Calculated properties

compound; symmetry; case; theory; remark; result
orthorhombic Ba2MgBi2 intermetallic; Cmc21; 300 K; r2SCAN+rVV10; -; "κph 1.5 W/(m K); lattice thermal conductivity κl in the absence of isotopic disorder 1.5 W/(m K); lattice thermal conductivity at a grain size of 100 nm 1.1 W/(m K); lattice thermal diffusivity αL 1.5 mm²/s; constant-volume volumetric heat capacity ρc_v 1.02 MJ/(m³ K); anharmonic phonon line width in % of frequency (heat-capacity-weighted average) 1.6"
monoclinic Ga2AlTe3 (gallium aluminum telluride); C2/m; -; r2SCAN+rVV10; -; "dNN(Ga–Ga) 2.43 Å; Ga–Al nearest-neighbor distance 2.47 Å; Al–Te nearest-neighbor distance 2.64 Å; Ga–Te nearest-neighbor distance 2.67 Å"
tetragonal CaPtSi3 (calcium platinum silicide); I4mm; -; r2SCAN+SOC; The undoped crystal's own electrons and holes change the coefficient by 10 μV/K or more up to 10²¹ per cm³ at 300 K, up to 10²¹ at 600 K and up to 10²¹ at 900 K, and the second set's often at heavier doping and lower temperature too. Those values, of which some even have their sign reversed, hang on the overlap, and on giving electrons and holes the same relaxation time; "300 K thermoelectric power (TEP) without doping -1 uV/K; 600 K thermoelectric power (TEP) without doping -2 uV/K; 900 K thermoelectric power (TEP) without doping -4 uV/K"
orthorhombic C6H6CuN5; Pmmn; p-type transport; HSE06+SOC; -; "Seebeck coefficient at 300 K and a carrier concentration of 1e+18 cm⁻³ 727 uV/K; Seebeck coefficient at 300 K and a carrier concentration of 1e+19 cm⁻³ 529 uV/K; Seebeck coefficient at 300 K and a carrier concentration of 1e+20 cm⁻³ 332 uV/K; Seebeck coefficient at 300 K and a carrier concentration of 1e+21 cm⁻³ 143 uV/K"